Computed values

[DFT-HSE06] tetragonal BaTiO3 (P4mm), interstitial Cl (remark: the perfect host is probably unstable at 0 K; the guest may have taken a host atom's site): nearest-neighbour Cl–Ti distance, charge state +1 = 2.37 Å, nearest-neighbour Cl–Ti distance, charge state -1 = 2.42 Å
[ωB97M-V//ωB97X-D3(BJ)] gaseous MoCpH(CO), name: carbonyl(cyclopentadienyl)hydridomolybdenum: 2S+1 (ground state) = 1
[RPBE on rescaled r2SCAN geometries] Al3Sc (Pm-3m), free-standing 1.18 nm thick (111) film, 5 atomic layers, with 3.5 F atoms/nm² adsorbed in an ordered layer on the top face (remark: this method missed its lab check on elements' work functions): work function Φ averaged over both faces = 4.18 eV
[r2SCAN+rVV10] Sr/1H-MoS₂ monolayer with one upper-face S monovacancy (one Sr atom, no substrate) (remark: not checked against measurements; an electronic state is unsure; assumes that the spin changes freely): permeation barrier through the sheet from the upper side, relative to the adsorption site where the atom lands = 9.23 eV, energy barrier for penetration through the sheet from below, measured from the landing site = 7.94 eV
[r2SCAN with HSE06 band edges] monoclinic Al₇BN₈ (Cm), C on the B site, an ordered alloy (remark: the host's gap may be too narrow; this method missed its lab check): (1+/0) defect level above the top of the valence band = 3.10 eV, (1+/0) defect level below the bottom of the conduction band = 1.99 eV, (0/1−) defect level above the top of the valence band = 4.01 eV, (0/1−) defect level below the bottom of the conduction band = 1.07 eV
[HSE06 on r2SCAN geometries] amorphous InGaZnO4 (cooled at 270 K/ps), O atom (neighbours Ga at 1.89 Å (which has 4 O), Zn at 2.00 Å (3 O), In at 2.10 Å (6 O); 3.55 Å from the defect) at an O vacancy holding one H (charge -1; as H on metal; the missing O was bonded to 2 In and 2 Zn; nearest metals Zn at 1.8 Å, In at 2.1 Å, Zn at 2.1 Å, In at 2.4 Å and Ga at 3.3 Å) (remark: such values missed their lab check; a learned potential made the glass; it may ionize in a larger cell; metals trap two of the electrons, and in HSE06 such forms are almost never as stable as charge +1): ¹⁷O quadrupole coupling constant (C_Q) = -4.27 MHz, asymmetry parameter η of the electric field gradient tensor = 0.69
[PBEsol + Boltzmann transport] L10 TiGa (P4/mmm) (remark: the same calculation in r2SCAN missed its lab check): λa at 295 K, electron mean free path from (ρλ)_a/ρph,a = 6.93 nm, phonon-limited electron mean free path at 295 K along the c axis, calculated as ρλ divided by the phonon-limited resistivity = 4.40 nm, electron mean free path along [100], weighted by contribution to the current, at 295 K = 7.37 nm, c-axis electron mean free path at 295 K (current-weighted average) = 6.02 nm
[PBEsol on rescaled r2SCAN geometries] orthorhombic RhSi (rhodium silicide) (Pnma), unsupported nanowire of diameter 0.58 nm with its axis along [010], made, 6 atoms per repeat, as Rh3Si3: g(EF), electronic density of states per atom at the Fermi level = 0.547 states/(eV atom)